DFT results

[scalar-relativistic r2SCAN] an isolated pair of neutral Li and Zr atoms, lowest electronic state found, spin-unrestricted: excess of α over β electrons at an interatomic distance of 0.1 Å = 5, excess of α over β electrons at an interatomic distance of 0.125 Å = 5, excess of α over β electrons at an interatomic distance of 0.15 Å = 5, excess of α over β electrons at an interatomic distance of 0.2 Å = 5, excess of α over β electrons at an interatomic distance of 0.25 Å = 5, excess of α over β electrons at an interatomic distance of 0.3 Å = 5
[r²SCAN] amorphous InGaZnO4 of low density (4.75 g/cm³), In atom (bonded to 5 O; 2.29 Å from the defect) at an O vacancy (charge +2; the missing O was bonded to 1 In, 1 Ga and 1 Zn; nearest metals Zn at 1.7 Å, In at 2.3 Å, Ga at 2.3 Å, Ga at 3.3 Å and Zn at 3.5 Å) (remark: not checked against measurements; a learned potential made the glass; without the cell's charged background, about 0.2 eV higher per unit of positive charge; with the core hole its sign may differ): In 1s binding energy shift without final-state effects, relative to the In average in the defect-free film = 0.80 eV, initial-state In 1s core-level binding energy shift relative to the same atom in the defect-free structure = 0.27 eV
[PBEsol] cubic BaAl2 intermetallic (Fd-3m, #227), r2SCAN-optimized geometry: ρ₀λ product (constant mean free path approximation) = 14.6 ×10⁻¹⁶ Ω m²
[r2SCAN-D4//ωB97X-D3(BJ)] reaction Se(OH)(g) + e⁻ → Se⁻(g) + OH(g) (remark: not checked against measurements): thermochemical threshold at 0 K = 0.80 eV